Fe8O9(OH)6 (space group P1)
functional: r2SCAN+U+rVV10
crystallographic density D_x: 4.37 g cm⁻³

monoclinic NiKO2 (space group C2/m, #12)
functional: r²SCAN
crystallographic density D_x: 4.61 g cm⁻³
signed distance to the hull of all other phases (positive above): 102 meV per atom
cohesive energy: 4.05 eV atom⁻¹